First-principles data

Task: estimate the r²SCAN+rVV10//rev-vdW-DF2 result for the reaction IrI* → Ir* + I* on Si-terminated IrSi(011) (axes b < a < c) (remark: the same calculation in rev-vdW-DF2 missed its lab check; the top lies below the separated reactants or products).
Answer: forward activation barrier from the adsorbed reactant 0.57 eV

Q: What does r2SCAN give for a Zn atom (bonded to 6 O; 3.42 Å from the defect) at interstitial H (charge +1; as a hydroxyl; nearest metals Zn at 2.5 Å, In at 2.7 Å, Ga at 2.8 Å, Ga at 3.0 Å and In at 3.1 Å) in amorphous In-Ga-Zn oxide (In:Ga:Zn = 3:1:2) (remark: not checked against measurements; a learned potential made the glass; the structure isn't a minimum in HSE06; without the cell's charged background, about 0.2 eV higher per unit of positive charge; with the core hole its sign may differ)?
A: The initial-state chemical shift of the Zn 1s binding energy from its mean in the defect-free film is -0.22 eV and the initial-state chemical shift of the Zn 1s XPS binding energy from the same atom's defect-free value is 0.13 eV.

Q: What does r2SCAN give for F_{i}-H_{i} in germanium (at the measured lattice, charge 0, atom: Ge with 1 H at 1.82 Å, 1 F at 1.90 Å and 3 Ge at 2.44 to 2.45 Å, 1.8 Å from the defect)?
A: The ground-state q_Bader(Ge) is 0.49 e and the Ge Bader charge variation ΔQ with respect to the perfect lattice is 0.49 e.

Task: estimate the r2SCAN result for CaNi2Si (space group No. 194) (remark: not checked against measurements).
Answer: open Fermi surface sheets as a percentage of total Fermi surface area 96 % and closed hole pocket share of the Fermi surface area 4 %

Task: estimate the scalar-relativistic r²SCAN result for an isolated system of one neutral phosphorus atom and one neutral bromine atom (energy: CM frame, scattering: classical, potential: repulsive part, state: lowest found) (remark: not checked against measurements).
Answer: transport cross section at 100 eV 3.75 Å², transport cross section at 300 eV 2.14 Å², transport cross section at 1000 eV 1.05 Å² and transport cross section at 3000 eV 0.491 Å²

Task: estimate the PBEsol result for randomly distributed Mo_Al substitutional defects in ruthenium aluminide (space group No. 221) (defect-to-lattice-site ratio 11.8:100, corresponding to 24% of the aluminum positions).
Answer: root-mean-square displacement of atoms from their ideal lattice positions 0.04 Å and largest principal strain against the perfect crystal at equal volume (in any cell, uncertain by up to 2 points) 0.1 %

Task: estimate the r2SCAN result for a Zn atom (bonded to 4 O; to 3 O without the defect; 2.60 Å from the defect) at an O vacancy holding two H (charge +2; as one H on metal and a hydroxyl; the missing O was bonded to 2 In and 2 Zn; nearest metals Zn at 1.8 Å, Zn at 2.3 Å, In at 2.5 Å, In at 2.6 Å and Zn at 2.8 Å) in In-Zn-O in the amorphous phase (In:Zn at. ratio 1:3) (remark: not checked against measurements; a learned potential made the glass; without the cell's charged background, about 0.2 eV higher per unit of positive charge; with the core hole its sign may differ).
Answer: initial-state chemical shift of the Zn 1s binding energy from its mean in the defect-free film 0.71 eV and initial-state chemical shift of the Zn 1s XPS binding energy from the same atom's defect-free value -0.16 eV

Q: What does HSE06 give for N on Si's site in β-Si3N4 (space group P63/m) (charge +2, spin 1/2, about Cs symmetry, nucleus: N with 3 Si at 1.72 to 1.76 Å, 2.77 Å from the atom with the most spin, mean of 2 alike)?
A: The spin-up minus spin-down p occupation in the atom's PAW sphere is 0.046 electrons.

Task: estimate the RPBE result for a single B adatom on Co(0001).
Answer: shortest adatom–Co bond length at the global-minimum site 1.89 Å, adsorption height at the most stable site, measured from the clean surface's topmost atom 1.16 Å, net atomic charge from Bader analysis at the most stable site -0.14 e, abs(m_s) of the adatom from Hirshfeld partitioning, lowest-energy adsorption site 0.17 Bohr magnetons and hcp-hollow energy minus fcc-hollow energy -0.113 eV

Q: What does r²SCAN ΔSCF on r²SCAN+rVV10 geometries give for a surface Ga atom (bonded to 3 O, and to Cl of the adsorbate; 0.1 Å above the adsorbate-free surface's top heavy atom) beside the adsorbed product of the step MoO2Cl2 → MoO2Cl* + Cl* on pristine (010) facet of β-phase Ga2O3 (surface coverage 0.73 nm⁻²) (remark: its lab check passed, but had no case like this; the surface is metastable, as it has a lower form; its calibration, in a metal, may not carry over; the product may have lower forms)?
A: The binding energy E_b of the gallium 2p3/2 level with respect to the vacuum level of the surface without adsorbates (calibrated to one measured line) is 1123.22 eV.

Q: What does LAK on r²SCAN geometries give for an O atom (bonded to 3 In at 2.10 to 2.13 Å) in amorphous In-Ga-Zn oxide (In:Ga:Zn = 4:2:3) (defect-free, quenched sample 1) (remark: such values missed their lab check; a learned potential made the glass)?
A: The ¹⁷O quadrupole coupling C_Q (eQV_zz/h) is 3.96 MHz.

Task: estimate the r2SCAN result for chlorine atom in place of aluminum at the Σ5 [001](310) symmetric tilt grain boundary in L12 Al3Sc (substitutional at an Al site 1.0 Å from the GB plane, one solute per 1.06 nm²) (remark: not checked against measurements).
Answer: segregation energy E_seg (zero: solute substituting in bulk Al3Sc, negative: bound) -1.97 eV

Task: estimate the HISS + transition-state theory with r²SCAN prefactors result for V_O defect in amorphous In-Ga-Zn oxide, In/Ga/Zn = 2/1/2 (number of atoms: 161, sample index: 2) (remark: a learned potential made the glass; not checked against measurements).
Answer: activation energy for defect diffusion (charge +2, 100–400 °C) 1.50 eV and log₁₀(D₀ / cm² s⁻¹) for charge state +2, 100–400 °C -1.8

Task: estimate the r2SCAN result for one C atom captured by the N monovacancy in tantalum mononitride (space group No. 187) (C adjacent to 6 Ta).
Answer: net Bader charge of carbon -1.69 e and volume of the C atom's Bader basin 10.4 Å³

Q: What does scalar-relativistic r²SCAN give for a neutral Mg atom interacting with a second neutral Mg atom in vacuum (unrestricted formalism, lowest electronic state obtained)?
A: The net number of unpaired electrons at 1.4 Å is 2, the net number of unpaired electrons at 1.5 Å is 2, the net number of unpaired electrons at 1.6 Å is 2, the net number of unpaired electrons at 1.8 Å is 2, the net number of unpaired electrons at 2 Å is 2 and the net number of unpaired electrons at 2.2 Å is 0.00.

Q: What does harmonic transition-state theory on optB88-vdW//rev-vdW-DF2 give for CH2N* → HCN* + H* on Ni/Si-terminated NiSi(111) (remark: the same calculation in rev-vdW-DF2 missed its lab check on barriers)?
A: The log10 k_fwd (s⁻¹) at 200 °C is -0.3, the log10 k_fwd (s⁻¹) at 300 °C is 2.1, the log10 k_fwd (s⁻¹) at 400 °C is 3.8 and the log10 of the reverse reaction rate per site in s⁻¹ at unit coverages and 300 °C is 0.7.

Task: estimate the PBEsol on r²SCAN+rVV10 geometries result for a freestanding (110)-oriented tetragonal ZrO2 (P42/nmc) thin film with a thickness of 2 cation layers (Miller indices refer to a 3.6 × 3.6 × 5.2 Å cell, 2 O per 26 Å² cell on each surface replaced by 2 F each) (remark: not checked against measurements; the film left that phase as it relaxed, and what it became depends on the search).
Answer: surface excess energy per unit area, averaged over the top and bottom surfaces and referenced to the crystal and free HF and H2O at 0 K -1.359 J/m2, energy with respect to the bulk monoclinic (P21/c) phase and isolated HF and H2O molecules at 0 K -1043.6 meV per cation and vacuum-level difference ΔE_vac between the two sides (absolute value) 0.00 eV

Task: estimate the HSE06 result for Ge_{N} in gallium(III) nitride (M_tot = 1 μ_B at q = +4, M_tot = 2 μ_B at q = +3, metastable state at q = +4) (remark: it has rearranged away from the named sites; one charge is never the lowest (negative U); the same atoms are lower as another defect; the spin is unsure).
Answer: ΔQ (+4/+3) 7.11 amu^½ Å and largest atomic displacement between the +4 and +3 charge states 0.71 Å

Task: estimate the PBEsol on rescaled r²SCAN geometries result for a freestanding NW (wire axis ∥ [110], D = 0.42 nm) of niobium phosphide (space group No. 109) (4 atoms/cell, cell formula Nb2P2, 300 K, I ∥ wire axis) (remark: not checked against measurements; the relaxation wasn't fully converged).
Answer: Sharvin conductance at a Fermi-level offset of -0.2 eV 1.83 G₀, Sharvin conductance at a Fermi-level offset of -0.1 eV 1.53 G₀, Sharvin conductance at a Fermi-level offset of +0.1 eV 2.13 G₀ and Sharvin conductance at a Fermi-level offset of +0.2 eV 2.10 G₀

Q: What does rev-vdW-DF2 give for gaseous C8H12O8Si (SMILES CC(=O)O[Si](OC(C)=O)(OC(C)=O)OC(C)=O) (from the crystal with space group P-421c, 2 formula units per primitive cell)?
A: The total dipole moment is 0.00 D, the harmonic wavenumber of the lowest-frequency vibrational mode is 27 1/cm and the mean Si–O bond distance is 1.655 Å.

Q: What does DLPNO-CCSD(T)/CBS//B3LYP-D4 plus ωB97M-V/SMD solvation give for the reaction HF + Y(OH)2(OY(OH)2(H2O))(H2O) → YF(OH)2(H2O) + Y(OH)3(H2O) in water (non-ionized species at 1 mol·L⁻¹ in pure water, solvent not modeled explicitly) (remark: checked against only a few measurements; the continuum hydrates HF too weakly)?
A: The free energy of reaction ΔG_r (T = 25 °C) is -27.9 kJ mol⁻¹.

Task: estimate the HSE06 result for Sb_{Te} in alpha-germanium monotelluride (chemical potentials referenced to the elemental phases) (remark: not checked against measurements).
Answer: ΔH_f (E_F = E_VBM + E_g/2) 0.34 eV, q minimizing the formation energy E_f(q) at E_F = E_g/2 above the VBM -1 e and defect formation energy ΔH_D,q (q = -1, E_F = E_V) 0.71 eV

Q: What does r2SCAN give for C_{O} in magnesium aluminum oxide spinel (remark: the spin is unsure)?
A: The number of unpaired spins in charge state +4 is 0.0, the number of unpaired spins in charge state +3 is 1, the number of unpaired spins in charge state +2 is 0.0, the number of unpaired spins in charge state +1 is 3, the number of unpaired spins in charge state 0 is 2 and the number of unpaired spins in charge state -1 is 1.

Task: estimate the rev-vdW-DF2//r²SCAN+rVV10 result for the reaction RuO4 → RuO3* + O* at a full inhibitor layer of hexafluoroacetylacetone (enol) (bound by Hhfac → C5HO2F6* + ½ H2; 2.5 per nm²) on clean (0001) facet of Ru (1.57 nm² periodic slab model) (remark: not checked against measurements; from a constrained structure, not a true saddle; its electronic state is in doubt; the top may be a constrained point on the way into the layer).
Answer: transition-state energy relative to the separated reactants 0.36 eV and ΔE‡ shift of the TS level by the inhibitor (inhibited − uninhibited, best site on each) 4.90 eV

Q: What does LC-ωPBE-D3(BJ)/SMD//B3LYP-D4 give for the aqueous-phase water attack that breaks the Si-N bond of the Si oxynitride model cluster Si(OSiH3)2(NH2)-NHSiH3 (+3 explicit H2O, pure H2O, associative) (remark: this method missed its lab check; the change with temperature is unreliable; ωB97M-V's Si-N barriers are far below those from measured etch rates)?
A: The log10 of the per-bond transition state theory rate in s⁻¹ at 80 °C in pure H2O is -1.2 and the log10 of the per-bond transition state theory rate in s⁻¹ at 160 °C in pure H2O is -0.6.

Task: estimate the ωB97X-D3(BJ) result for gaseous Ni(MeCp)(allyl) (name: (allyl)(methylcyclopentadienyl)nickel).
Answer: E_ZPE 5.004 eV

Task: estimate the vdW-DF2 result for ZrCl4 on clean β-Mo2N(001) (molecular adsorbate, areal density 0.69 nm⁻²) (remark: the same calculation in r2SCAN+rVV10 missed its lab check; the surface is metastable, as it has a lower form).
Answer: energy of adsorption, negative when adsorption is favorable -2.80 eV

Q: What does RPBE give for C substituting for Si at the (103)[010] symmetric tilt grain boundary in C11b WSi2 (one solute atom per 1.00 nm²) (remark: not checked against measurements; the solute relaxes over 1 Å off that site)?
A: The ΔE_seg for the lowest-energy segregation site, bulk WSi2 substitutional reference (negative = attractive) is -1.09 eV.

Task: estimate the LAK + defect scattering theory result for interstitial F in CoSi2 (space group Fm-3m) (remark: not checked against measurements; may not be converged with the cell's size).
Answer: residual resistivity increase per at.% of defects, dilute limit 15.2 μΩ cm per at.%

Task: estimate the PBEsol on rescaled r²SCAN geometries result for a free-standing 0.61 nm thick (110) film of NiAl (space group Pm-3m) (3 atomic layers, with 8.6 H atoms/nm² adsorbed in an ordered layer on the top face, 300 K, current along [1-10]) (remark: not checked against measurements).
Answer: ballistic Landauer conductance per width 6.23 G₀/nm, Sharvin conductance per unit cross section G_Sh/A 0.795 ×10¹⁵ S/m², ballistic conductance per area normalized to the bulk value 0.771, σ/σ_bulk (same constant τ) 0.580 and ballistic conductance ratio G/G_clean (same crystallographic direction) 0.901

Q: What does r2SCAN give for interstitial H in amorphous In2O3 (mean over samples, Fermi level at the conduction band minimum, against ½H2) (remark: a learned potential made the glass; not checked against measurements)?
A: The formation energy of the energetically most favourable site, charge +1 is -1.84 eV and the formation energy at the most stable site in charge state -1 (hydride only at charge -1) is 1.20 eV.

Task: estimate the ωB97M(2)//PBE0-D3(BJ) result for the gas-phase reaction Al(CH3)ClI → AlI + CH3Cl (remark: not checked against measurements).
Answer: ΔH_298K of reaction 285.3 kJ mol⁻¹